Computed values

Calculations on the orthorhombic ScPt₂In₂ (010) surface (space group Pmmn) with r²SCAN+rVV10 yield a surface formation energy of 1.32 J m⁻². Calculations on cubic DyAs (space group Fm3̄m) with Meep, on r²SCAN yield an extinction ratio of the wire grid at 193 nm of 21.6 dB and a wire-grid polarizer transmittance at 193 nm of 31 %. Calculations on Ba2ZnSb2 (space group Ibam) with r2SCAN yield a phonon thermal conductivity κph in the direction where it is highest, from the Boltzmann equation with r2SCAN at 300 K of 1.69 W/m-K and a lattice thermal conductivity enhancement on isotopic purification at 300 K (r2SCAN) of 0.4 %. Calculations on the trigonal ordered Mg₀.₁₂₅Zn₀.₈₇₅O (112̄0) surface (space group P3m1) with r²SCAN+rVV10 yield a surface formation energy of 1.40 J m⁻². Calculations on orthorhombic Cs₃In₂Sb₂ (space group Immm) with r²SCAN+rVV10 yield a width of the transparency window above the lowest plasmon of 0.76 eV, a hyperbolic bandwidth of 0.25 eV, a CIELAB chroma of 4, a lightness L* of 62, a colour coordinate a* of 0.00 and a b* (yellowness/blueness) of -4. With AMSET (on r²SCAN's bands), we obtain for β-TeO₃ an electron mobility in the photodiode of 64.4 cm²/Vs and a hole drift mobility in the photodiode of 5.8 cm²/Vs. With r2SCAN, we obtain for orthorhombic Sc₂Mo (space group Cmcm) a hyperbolic bandwidth of 0.00 eV, a CIELAB chroma of 2, a lightness L* of 76, a colour coordinate a* of 1, a b* (yellowness/blueness) of -2 and a smallest principal plasma frequency ħω_p of 1.74 eV. With r2SCAN, we obtain for hexagonal TmMn₆Ge₆ (space group P6/mmm) a bulk modulus B0 of 136 GPa. With r²SCAN+DMFT at 600 K with no U on the anions and a fixed double counting, paramagnetic, from the conductivity under 0.5 eV, we obtain for monoclinic CuVO(SeO₃)₂ (space group P2₁/c) (double counting: fixed, bands: r2scan, kelvin: 600, wavelength: 633) (remark: as a metal, which may be false) a plasma energy ħω_p from σ1(ω) below 0.5 eV in dynamical mean-field theory of 0.96 eV. Calculations on Ti2SnO6 (space group P-31m) (gap: G0W0, wavelength: 800, thickness: 500) with G0W0@r²SCAN yield a computed G₀W₀ quasiparticle gap to which the spectrum is aligned of 3.65 eV. With PBEsol, we obtain for monoclinic LiCa₃Ga₃ (space group C2/m) a G of 18 GPa and a modulus of elasticity in tension of 46 GPa. With Meep, on r²SCAN, we obtain for monoclinic Hf₆CN₅ (space group C2/m) an extinction ratio of the wire grid at 248 nm of 19.1 dB and a wire-grid polarizer transmittance at 248 nm of 55 %. Calculations on the orthorhombic Fe₂C (101) surface (space group Pnnm) with r2SCAN yield a surface formation energy of 1.66 J m⁻². Calculations on hexagonal TmPdZn (space group P6̄2m) with r2SCAN yield a phonon-limited resistivity along the most conductive direction at 300 K of 37.58 μΩ cm. Calculations on monoclinic LaGaTe₂ (space group P2₁/m) with r²SCAN+rVV10 yield a ρ_calc of 6.56 g cm⁻³, an energy above the convex hull of competing phases of 23 meV per atom and a cohesion energy of 4.33 eV per atom. Calculations on the tetragonal AcHg₂O (101) surface (space group P4/nmm) with r2SCAN yield a surface formation energy of 0.60 J m⁻².